r2SCAN+rVV10 + harmonic transition-state theory on rescaled r2SCAN geometries and vibrations run on TiSi2 in Cmcm, N(i) diffusion, in the slowest direction, along [010] (remark: not checked against measurements; an unconverged hop may be higher) finished: log10 of the diffusion coefficient in m²/s at 100 °C = -25.9, log10 of the diffusion coefficient in m²/s at 400 °C = -16.9, log10 of the diffusion coefficient in m²/s at 800 °C = -12.8, apparent activation energy of the diffusion coefficient at 400 °C = 1.49 eV, common logarithm of the diffusion frequency factor D₀ in m²/s at 400 °C = -5.8
r2SCAN run on ZB GaAs, Pt(i) center, net spin 1 μB at charge +1 and 0 μB at charge 0 (remark: such values missed their lab check) finished: effective phonon energy ħΩ in charge state +1, along the +1/0 configuration coordinate = 8 meV, reorganization energy in charge state 0, from the optimized geometry of charge state +1 = 0.18 eV, SHR in charge state 0, from the geometry of charge state +1 = 18, effective phonon energy ħΩ in charge state 0, along the +1/0 configuration coordinate = 9 meV, emission linewidth at 0 K for electron capture by the +1 charge state = 0.09 eV
PBEsol on HSE06 geometries run on w-AlN, Hg(Al) center, charge +1, spin 1, about Cs symmetry, nucleus: N with 3 Al at 1.85 to 1.90 Å and 1 Hg at 2.11 Å, 3.52 Å from the atom with the most spin, mean of 2 alike finished: isotropic hyperfine parameter A_iso of ¹⁴N = 1.16 MHz, ¹⁴N anisotropic hyperfine constant b (A∥ = a + 2b) = 3.20 MHz, quadrupolar coupling constant CQ for nitrogen-14 = 2.63 MHz, net spin within the atom's Voronoi cell = 0.167 electrons
HSE06 run on V_O+S near the SiO2/Si0.75Ge0.25(001) interface, with the Si0.75Ge0.25 strained to Si, 0.3 Å into the Si0.75Ge0.25 from interface 1 (remark: one site in one model; not checked against measurements) finished: S binding energy at fixed charge state q = 0 (free-atom reference, positive = bound) = 4.69 eV, energy gain upon attaching an isolated sulfur atom with the electron chemical potential at the VBM of Si0.75Ge0.25 = 4.69 eV, sulfur binding energy referenced to the isolated atom (Fermi energy at the center of the Si0.75Ge0.25 bandgap, positive if favorable) = 4.69 eV, S binding energy relative to the gas-phase atom (positive when bound, electron chemical potential at the Si0.75Ge0.25 CBM) = 4.69 eV
PBEsol run on isolated Ta adatom at the B-type step (triangular microfacet) on Ru(0001) finished: E_step − E_terrace (adatom at the lower step edge) = -0.851 eV
one-shot HSE06 on r2SCAN+rVV10 orbitals and geometries run on a free-standing (110) film of 8 cation layers cut from polar orthorhombic (Pca21) ZrO2, polar axis c, with 1 × (3 O replaced by 2 N) on each face per 37 Å² cell (remark: not checked against measurements; the k-mesh can miss a band edge) finished: EA (bulk band edge, mean of both faces) = 0.70 eV
r2SCAN+rVV10 run on amorphous silicon nitride with excess silicon and 13 at.% incorporated H (SiN:H, simulated as Si52N56H16), reaction Si-N + HBr → Si-Br + H-N of one molecule with one Si-N bond, at one 1.82 Å bond picked as typical, with the attacked Si bonded to 3 N and 1 Si, and the leaving N to 3 Si at angles of 104° and 113° to the bond (remark: this method missed its lab check on reaction energies; the glass is a bond-switching model; the molecule falls apart with no barrier; the attacked bond doesn't fully break) finished: ΔG_rxn (25 °C, each gas at 1 bar) = 0.68 eV, ΔG_rxn (400 °C, each gas at 1 bar) = 1.30 eV, ΔG_rxn (900 °C, each gas at 1 bar) = 2.09 eV
HISS run on V_O–N complex near the a-Al2O3/bixbyite In2O3(001) interface, 2.4 Å into the bixbyite In2O3 from interface 1 (remark: one site in one model; the defect moves or rebonds away from this site; includes a wider rearrangement of the stack; an unsure charge correction; not checked against measurements) finished: energy gain on capture of a neutral N atom from vacuum (Fermi level at the gap centre of In2O3 in the bixbyite structure, positive if exothermic) = 3.19 eV
r2SCAN with a full core hole run on amorphous oxide of In and Zn in the atomic ratio 1:2, O atom (neighbours Zn at 1.95 Å (which has 4 O), In at 2.02 Å (5 O), In at 2.04 Å (4 O); 2.39 Å from the defect) at an O vacancy (charge +2; the missing O was bonded to 3 In and 1 Zn; nearest metals In at 2.3 Å, Zn at 2.5 Å, In at 2.7 Å, In at 3.2 Å and In at 3.3 Å), 1 eV broadening, energy scale calibrated to ZnO's measured peak (remark: not checked against measurements; a learned potential made the glass) finished: O K-edge absorption cross section at the 1st of 2 peaks = 0.79 Mb, X-ray absorption cross-section σ at the 2nd of 2 O K-edge peaks = 0.90 Mb
r2SCAN run on amorphous oxide of Ga and Zn in the atomic ratio 5:1, O atom (bonded to 2 Ga at 1.75 to 1.79 Å), defect-free, quenched sample 4 (remark: such values missed their lab check; a learned potential made the glass; the sign means little, as η is near 1) finished: C_Q (e²qQ/h) of ¹⁷O = 4.56 MHz, ηQ = 0.94
HSE06 on r2SCAN+rVV10 geometries run on ZrSSe (Se-Zr-S from the bottom) on ZrSe2 bilayer in AbC BcA stacking, sites lettered from the bottom, anions in capitals, strained to a common lattice (remark: not checked against measurements) finished: valence band edge Ev at the zone centre relative to the vacuum above the top surface = -6.030 eV, VBM weight on layer 1 from the bottom = 99 %, VBM weight on layer 2 from the bottom = 1 %, conduction band minimum at M relative to the top vacuum level = -5.024 eV, contribution of layer 1 from the bottom to the conduction band minimum = 60 %, contribution of layer 2 from the bottom to the conduction band minimum = 40 %
RPBE on r2SCAN geometries run on H-modified TiN(100) (5.6 H nm⁻² added to the bare surface), recoil ejection of NH2 from the surface, kick along the outward normal to the group NH2 as a whole, which has 2 N-Ti bonds to the surface and whose N lies 0.71 Å below the highest atom, 0.71 nm² cell at 0 K (remark: not checked against measurements) finished: unrelaxed removal energy of neutral NH2 (all atoms fixed) = 3.51 eV